| Crystal | System | Theory | Remark | Result |
|---|---|---|---|---|
| protonolysis channel of the gas-phase IrCl(CO)3 + CH3CH(CH3)OH reaction leading to Ir(CH3CH(CH3)O)(CO)3 + HCl | - | collision-limit rate theory on r2SCAN-D4//ωB97X-D3(BJ) | the same calculation in ωB97M-V missed its lab check on rates; no saddle was found, and the real rate may be far lower | decadic logarithm of an upper limit on the reaction rate constant in cm³ per molecule per second at 100 °C in the high-pressure limit -21.6; decadic logarithm of an upper limit on the reaction rate constant in cm³ per molecule per second at 200 °C in the high-pressure limit -19.4; decadic logarithm of an upper limit on the reaction rate constant in cm³ per molecule per second at 300 °C in the high-pressure limit -17.9; decadic logarithm of an upper limit on the reaction rate constant in cm³ per molecule per second at 400 °C in the high-pressure limit -16.9 |
| gas-phase ligand exchange CuCl + Si(CH3)3(N(CH3)2) → Cu(N(CH3)2) + SiCl(CH3)3 | - | collision-limit rate theory on r2SCAN-D4//ωB97X-D3(BJ) | not checked against measurements; no saddle was found, and the real rate may be far lower; the pair may be trapped as a complex | decadic logarithm of an upper limit on the reaction rate constant in cm³ per molecule per second at 100 °C in the high-pressure limit -18.7; decadic logarithm of an upper limit on the reaction rate constant in cm³ per molecule per second at 200 °C in the high-pressure limit -16.5; decadic logarithm of an upper limit on the reaction rate constant in cm³ per molecule per second at 300 °C in the high-pressure limit -15.1; decadic logarithm of an upper limit on the reaction rate constant in cm³ per molecule per second at 400 °C in the high-pressure limit -14.0 |
| gas-phase reaction In(CH3O)Cl2 + CH3OH → In(CH3O)2Cl + HCl | - | collision-limit rate theory on ωB97M-V//ωB97X-D3(BJ) | this method missed its lab check on rates; no saddle was found, and the real rate may be far lower | decadic logarithm of an upper limit on the reaction rate constant in cm³ per molecule per second at 100 °C in the high-pressure limit -22.2; decadic logarithm of an upper limit on the reaction rate constant in cm³ per molecule per second at 200 °C in the high-pressure limit -19.7; decadic logarithm of an upper limit on the reaction rate constant in cm³ per molecule per second at 300 °C in the high-pressure limit -18.0; decadic logarithm of an upper limit on the reaction rate constant in cm³ per molecule per second at 400 °C in the high-pressure limit -16.9 |
| gas-phase metathesis of YCl3 with SiH3N(CH3)2 to form Y(N(CH3)2)Cl2 and SiH3Cl | - | collision-limit rate theory on PBE0-D3(BJ)//ωB97X-D3(BJ) | not checked against measurements; no saddle was found, and the real rate may be far lower; the pair may be trapped as a complex | decadic logarithm of an upper limit on the reaction rate constant in cm³ per molecule per second at 100 °C in the high-pressure limit -18.6; decadic logarithm of an upper limit on the reaction rate constant in cm³ per molecule per second at 200 °C in the high-pressure limit -16.8; decadic logarithm of an upper limit on the reaction rate constant in cm³ per molecule per second at 300 °C in the high-pressure limit -15.6; decadic logarithm of an upper limit on the reaction rate constant in cm³ per molecule per second at 400 °C in the high-pressure limit -14.7 |
| the gas-phase protolysis AlHF2 + H2 → AlH2F + HF | - | collision-limit rate theory on PW6B95-D3(BJ)//ωB97X-D3(BJ) | the same calculation in ωB97M-V missed its lab check on rates; no saddle was found, and the real rate may be far lower | decadic logarithm of an upper limit on the reaction rate constant in cm³ per molecule per second at 100 °C in the high-pressure limit -32.6; decadic logarithm of an upper limit on the reaction rate constant in cm³ per molecule per second at 200 °C in the high-pressure limit -27.4; decadic logarithm of an upper limit on the reaction rate constant in cm³ per molecule per second at 300 °C in the high-pressure limit -24.1; decadic logarithm of an upper limit on the reaction rate constant in cm³ per molecule per second at 400 °C in the high-pressure limit -21.7 |
| gas-phase reaction ZrH2F2 + H2 → ZrH3F + HF | - | collision-limit rate theory on PBE0-D3(BJ)//ωB97X-D3(BJ) | the same calculation in ωB97M-V missed its lab check on rates; no saddle was found, and the real rate may be far lower | decadic logarithm of an upper limit on the reaction rate constant in cm³ per molecule per second at 100 °C in the high-pressure limit -40.0; decadic logarithm of an upper limit on the reaction rate constant in cm³ per molecule per second at 200 °C in the high-pressure limit -33.3; decadic logarithm of an upper limit on the reaction rate constant in cm³ per molecule per second at 300 °C in the high-pressure limit -28.9; decadic logarithm of an upper limit on the reaction rate constant in cm³ per molecule per second at 400 °C in the high-pressure limit -25.8 |
| protonolysis channel of the gas-phase YCl3 + CH3CH(CH3)OH reaction leading to Y(CH3CH(CH3)O)Cl2 + HCl | - | collision-limit rate theory on CCSD(T)//ωB97X-D3(BJ) | the same calculation in ωB97M-V missed its lab check on rates; no saddle was found, and the real rate may be far lower; the pair may be trapped as a complex | decadic logarithm of an upper limit on the reaction rate constant in cm³ per molecule per second at 100 °C in the high-pressure limit -13.1; decadic logarithm of an upper limit on the reaction rate constant in cm³ per molecule per second at 200 °C in the high-pressure limit -12.5; decadic logarithm of an upper limit on the reaction rate constant in cm³ per molecule per second at 300 °C in the high-pressure limit -12.1; decadic logarithm of an upper limit on the reaction rate constant in cm³ per molecule per second at 400 °C in the high-pressure limit -11.8 |
| gas-phase reaction Ni(OH)Cl + H2O → Ni(OH)2 + HCl | - | collision-limit rate theory on PBE0-D3(BJ)//ωB97X-D3(BJ) | the same calculation in ωB97M-V missed its lab check on rates; no saddle was found, and the real rate may be far lower | decadic logarithm of an upper limit on the reaction rate constant in cm³ per molecule per second at 100 °C in the high-pressure limit -20.6; decadic logarithm of an upper limit on the reaction rate constant in cm³ per molecule per second at 200 °C in the high-pressure limit -18.3; decadic logarithm of an upper limit on the reaction rate constant in cm³ per molecule per second at 300 °C in the high-pressure limit -16.8; decadic logarithm of an upper limit on the reaction rate constant in cm³ per molecule per second at 400 °C in the high-pressure limit -15.7 |
| formation of MoH(CH2CHCHCH2)2(SiHCl2) from Mo(CH2CHCHCH2)2 and SiH2Cl2 by gas-phase oxidative addition | - | collision theory for hard spheres 5 Å across | not checked against measurements; no saddle was found, and the real rate may be far lower; one step's saddle wasn't found in DFT; needs a change of spin, so may be far slower; may be far slower at low pressure | log10 k (upper bound, k in cm³ molecule⁻¹ s⁻¹, triplet path, high-pressure limit, 100 °C) -9.6; log10 k (upper bound, k in cm³ molecule⁻¹ s⁻¹, triplet path, high-pressure limit, 200 °C) -9.5; log10 k (upper bound, k in cm³ molecule⁻¹ s⁻¹, triplet path, high-pressure limit, 300 °C) -9.5; log10 k (upper bound, k in cm³ molecule⁻¹ s⁻¹, triplet path, high-pressure limit, 400 °C) -9.4 |
| the gas-phase protolysis ZrF4 + H2O2 → Zr(OOH)F3 + HF | - | collision-limit rate theory on PW6B95-D3(BJ)//ωB97X-D3(BJ) | the same calculation in ωB97M-V missed its lab check on rates; no saddle was found, and the real rate may be far lower | decadic logarithm of an upper limit on the reaction rate constant in cm³ per molecule per second at 100 °C in the high-pressure limit -13.4; decadic logarithm of an upper limit on the reaction rate constant in cm³ per molecule per second at 200 °C in the high-pressure limit -12.5; decadic logarithm of an upper limit on the reaction rate constant in cm³ per molecule per second at 300 °C in the high-pressure limit -11.9; decadic logarithm of an upper limit on the reaction rate constant in cm³ per molecule per second at 400 °C in the high-pressure limit -11.5 |
| gas-phase reaction In(OH)F2 + H2O → In(OH)2F + HF | - | collision-limit rate theory on CCSD(T)//ωB97X-D3(BJ) | the same calculation in ωB97M-V missed its lab check on rates; no saddle was found, and the real rate may be far lower | decadic logarithm of an upper limit on the reaction rate constant in cm³ per molecule per second at 100 °C in the high-pressure limit -12.5; decadic logarithm of an upper limit on the reaction rate constant in cm³ per molecule per second at 200 °C in the high-pressure limit -11.9; decadic logarithm of an upper limit on the reaction rate constant in cm³ per molecule per second at 300 °C in the high-pressure limit -11.5; decadic logarithm of an upper limit on the reaction rate constant in cm³ per molecule per second at 400 °C in the high-pressure limit -11.2 |
| vapor-phase conversion of VCl4 and BH3 into VHCl3 and BH2Cl by exchange of ligands | - | collision-limit rate theory on ωB97M-V//ωB97X-D3(BJ) | not checked against measurements; no saddle was found, and the real rate may be far lower; a second search found a slower path, over a saddle | decadic logarithm of an upper limit on the reaction rate constant in cm³ per molecule per second at 100 °C in the high-pressure limit -10.3; decadic logarithm of an upper limit on the reaction rate constant in cm³ per molecule per second at 200 °C in the high-pressure limit -9.7; decadic logarithm of an upper limit on the reaction rate constant in cm³ per molecule per second at 300 °C in the high-pressure limit -9.4; decadic logarithm of an upper limit on the reaction rate constant in cm³ per molecule per second at 400 °C in the high-pressure limit -9.3 |
| abstraction reaction Hf(CH3O)4 + Br → Hf(CH3O)3(HCHO) + HBr in the gas phase | - | collision-limit rate theory on r2SCAN-D4//ωB97X-D3(BJ) | not checked against measurements; no saddle was found, and the real rate may be far lower | decadic logarithm of an upper limit on the reaction rate constant in cm³ per molecule per second at 100 °C in the high-pressure limit -9.6; decadic logarithm of an upper limit on the reaction rate constant in cm³ per molecule per second at 200 °C in the high-pressure limit -9.5; decadic logarithm of an upper limit on the reaction rate constant in cm³ per molecule per second at 300 °C in the high-pressure limit -9.5; decadic logarithm of an upper limit on the reaction rate constant in cm³ per molecule per second at 400 °C in the high-pressure limit -9.4 |
| vapor-phase conversion of In(C2H5)2Cl and Zn(C2H5)2 into In(C2H5)3 and Zn(C2H5)Cl by exchange of ligands | - | collision-limit rate theory on PBE0-D3(BJ)//ωB97X-D3(BJ) | not checked against measurements; no saddle was found, and the real rate may be far lower | decadic logarithm of an upper limit on the reaction rate constant in cm³ per molecule per second at 100 °C in the high-pressure limit -11.3; decadic logarithm of an upper limit on the reaction rate constant in cm³ per molecule per second at 200 °C in the high-pressure limit -11.1; decadic logarithm of an upper limit on the reaction rate constant in cm³ per molecule per second at 300 °C in the high-pressure limit -11.0; decadic logarithm of an upper limit on the reaction rate constant in cm³ per molecule per second at 400 °C in the high-pressure limit -10.9 |
| gas-phase ligand exchange Cu(P(CH3)3)Cp + AlCl3 → Cu(P(CH3)3)Cl + AlCpCl2 | - | collision-limit rate theory on r2SCAN-D4//ωB97X-D3(BJ) | not checked against measurements; no saddle was found, and the real rate may be far lower; the pair may be trapped as a complex | decadic logarithm of an upper limit on the reaction rate constant in cm³ per molecule per second at 100 °C in the high-pressure limit -10.6; decadic logarithm of an upper limit on the reaction rate constant in cm³ per molecule per second at 200 °C in the high-pressure limit -10.3; decadic logarithm of an upper limit on the reaction rate constant in cm³ per molecule per second at 300 °C in the high-pressure limit -10.1; decadic logarithm of an upper limit on the reaction rate constant in cm³ per molecule per second at 400 °C in the high-pressure limit -10.0 |
| vapor-phase conversion of BH(CH3)2 and AlH3 into BH2CH3 and AlH2(CH3) by exchange of ligands | - | collision-limit rate theory on ωB97M-V//ωB97X-D3(BJ) | not checked against measurements; no saddle was found, and the real rate may be far lower; the pair may be trapped as a complex | decadic logarithm of an upper limit on the reaction rate constant in cm³ per molecule per second at 100 °C in the high-pressure limit -9.8; decadic logarithm of an upper limit on the reaction rate constant in cm³ per molecule per second at 200 °C in the high-pressure limit -9.6; decadic logarithm of an upper limit on the reaction rate constant in cm³ per molecule per second at 300 °C in the high-pressure limit -9.4; decadic logarithm of an upper limit on the reaction rate constant in cm³ per molecule per second at 400 °C in the high-pressure limit -9.3 |
| vapor-phase conversion of Hf(CH3)2Cl2 and Al(CH3)3 into Hf(CH3)3Cl and Al(CH3)2Cl by exchange of ligands | - | collision-limit rate theory on CCSD(T)//ωB97X-D3(BJ) | not checked against measurements; no saddle was found, and the real rate may be far lower; a second search found a slower path, over a saddle | decadic logarithm of an upper limit on the reaction rate constant in cm³ per molecule per second at 100 °C in the high-pressure limit -13.6; decadic logarithm of an upper limit on the reaction rate constant in cm³ per molecule per second at 200 °C in the high-pressure limit -12.5; decadic logarithm of an upper limit on the reaction rate constant in cm³ per molecule per second at 300 °C in the high-pressure limit -11.8; decadic logarithm of an upper limit on the reaction rate constant in cm³ per molecule per second at 400 °C in the high-pressure limit -11.3 |
| gas-phase reaction TaH3Cl2 + H2 → TaH4Cl + HCl | - | collision-limit rate theory on ωB97M-V//ωB97X-D3(BJ) | this method missed its lab check on rates; no saddle was found, and the real rate may be far lower | decadic logarithm of an upper limit on the reaction rate constant in cm³ per molecule per second at 100 °C in the high-pressure limit -34.5; decadic logarithm of an upper limit on the reaction rate constant in cm³ per molecule per second at 200 °C in the high-pressure limit -28.8; decadic logarithm of an upper limit on the reaction rate constant in cm³ per molecule per second at 300 °C in the high-pressure limit -25.1; decadic logarithm of an upper limit on the reaction rate constant in cm³ per molecule per second at 400 °C in the high-pressure limit -22.5 |
| vapor-phase conversion of MoHF5 and BH3 into MoH2F4 and BH2F by exchange of ligands | - | collision theory for hard spheres 5 Å across | not checked against measurements; no saddle was found, and the real rate may be far lower; a second search found a slower path, over a saddle | decadic logarithm of an upper limit on the reaction rate constant in cm³ per molecule per second at 100 °C in the high-pressure limit -9.2; decadic logarithm of an upper limit on the reaction rate constant in cm³ per molecule per second at 200 °C in the high-pressure limit -9.2; decadic logarithm of an upper limit on the reaction rate constant in cm³ per molecule per second at 300 °C in the high-pressure limit -9.1; decadic logarithm of an upper limit on the reaction rate constant in cm³ per molecule per second at 400 °C in the high-pressure limit -9.1 |
| the gas-phase protolysis Hf(NH2)2F2 + NH3 → Hf(NH2)3F + HF | - | collision-limit rate theory on r2SCAN-D4//ωB97X-D3(BJ) | the same calculation in ωB97M-V missed its lab check on rates; no saddle was found, and the real rate may be far lower | decadic logarithm of an upper limit on the reaction rate constant in cm³ per molecule per second at 100 °C in the high-pressure limit -26.5; decadic logarithm of an upper limit on the reaction rate constant in cm³ per molecule per second at 200 °C in the high-pressure limit -22.8; decadic logarithm of an upper limit on the reaction rate constant in cm³ per molecule per second at 300 °C in the high-pressure limit -20.4; decadic logarithm of an upper limit on the reaction rate constant in cm³ per molecule per second at 400 °C in the high-pressure limit -18.7 |
| the gas-phase protolysis RuClF(CO)3 + HF → RuF2(CO)3 + HCl | - | collision-limit rate theory on PW6B95-D3(BJ)//ωB97X-D3(BJ) | the same calculation in ωB97M-V missed its lab check on rates; no saddle was found, and the real rate may be far lower | decadic logarithm of an upper limit on the reaction rate constant in cm³ per molecule per second at 100 °C in the high-pressure limit -17.1; decadic logarithm of an upper limit on the reaction rate constant in cm³ per molecule per second at 200 °C in the high-pressure limit -15.4; decadic logarithm of an upper limit on the reaction rate constant in cm³ per molecule per second at 300 °C in the high-pressure limit -14.3; decadic logarithm of an upper limit on the reaction rate constant in cm³ per molecule per second at 400 °C in the high-pressure limit -13.6 |
| the gas-phase ligand exchange Hf(CH3)3F + Al(CH3)3 → Hf(CH3)4 + Al(CH3)2F | - | collision-limit rate theory on CCSD(T)//ωB97X-D3(BJ) | not checked against measurements; no saddle was found, and the real rate may be far lower | decadic logarithm of an upper limit on the reaction rate constant in cm³ per molecule per second at 100 °C in the high-pressure limit -15.0; decadic logarithm of an upper limit on the reaction rate constant in cm³ per molecule per second at 200 °C in the high-pressure limit -13.8; decadic logarithm of an upper limit on the reaction rate constant in cm³ per molecule per second at 300 °C in the high-pressure limit -13.0; decadic logarithm of an upper limit on the reaction rate constant in cm³ per molecule per second at 400 °C in the high-pressure limit -12.5 |
| gas-phase ligand exchange Co(Me-amd)2 + Zn(C2H5)2 → Co(Me-amd)(C2H5) + Zn(Me-amd)(C2H5) | Me-amd: N,N'-dimethylacetamidinate | collision-limit rate theory on ωB97M-V//ωB97X-D3(BJ) | not checked against measurements; no saddle was found, and the real rate may be far lower; a ground state's spin is unsure | decadic logarithm of an upper limit on the reaction rate constant in cm³ per molecule per second at 100 °C in the high-pressure limit -17.2; decadic logarithm of an upper limit on the reaction rate constant in cm³ per molecule per second at 200 °C in the high-pressure limit -15.3; decadic logarithm of an upper limit on the reaction rate constant in cm³ per molecule per second at 300 °C in the high-pressure limit -14.1; decadic logarithm of an upper limit on the reaction rate constant in cm³ per molecule per second at 400 °C in the high-pressure limit -13.2 |
| gas-phase ligand exchange MoOF4 + Al(N(CH3)2)3 → MoO(N(CH3)2)F3 + Al(N(CH3)2)2F | - | collision theory for hard spheres 5 Å across | not checked against measurements; no saddle was found, and the real rate may be far lower; one step's saddle wasn't found in DFT | decadic logarithm of an upper limit on the reaction rate constant in cm³ per molecule per second at 100 °C in the high-pressure limit -9.6; decadic logarithm of an upper limit on the reaction rate constant in cm³ per molecule per second at 200 °C in the high-pressure limit -9.6; decadic logarithm of an upper limit on the reaction rate constant in cm³ per molecule per second at 300 °C in the high-pressure limit -9.5; decadic logarithm of an upper limit on the reaction rate constant in cm³ per molecule per second at 400 °C in the high-pressure limit -9.5 |